Compound, Symmetry, Case, Method, Result
In4RbI5, I4/m, -, HSE06 hybrid DFT, unit-cell parameter a 11.26 Å; c-axis length 7.125 Å; theoretical density 4.335 g cm⁻³; mean distance to the closest neighbouring atom 3.490 Å; shortest Rb–X distance (X in the first shell) 3.562 Å; first-shell Rb bond distance (max.) 3.669 Å
Sc2TiGa, P4/mmm, -, DFT (PBEsol), computed Eg 0.0 eV
BiPdCa, F-43m, -, DFT (PBEsol), volume per atom 25 Å^3/atom
SnGeSi, C2/m, -0.8% biaxial strain in the (100) plane, DFT-LDA, volume per atom 24 Å^3/atom